- loss of neutral NH3 from Ru(CO)(NH3)⁻ to form Ru(CO)⁻ in the gas phase: ωB97M-V//ωB97X-D3(BJ) (remark: not checked against measurements) dissociation energy at 0 K 0.85 eV
- gas-phase dissociation EtSH⁻ (in loosely held pieces) → CH2CH2SH⁻ (as loosely held pieces) + H, parent molecule: ethanethiol: ωB97M-V//ωB97X-D3(BJ) (remark: not checked against measurements; the ion is at best metastable) dissociation energy at 0 K 1.53 eV